| Formula | Theory | Magnetic moment [μB/atom] |
|---|---|---|
| uzonite (tetraarsenic pentasulfide) | r²SCAN+rVV10 | 0.00 |